First-principles data

compound	space group	system	method	workfunction [eV]
ScAuAg	-	(110) slab, about 7 Å thick, with Cd for the outermost Ag	OFR2	4.2
Co2AuCuSn4	P-3m1	(10-10) surface, 10.5 Å film	hybrid DFT (HSE06)	4.4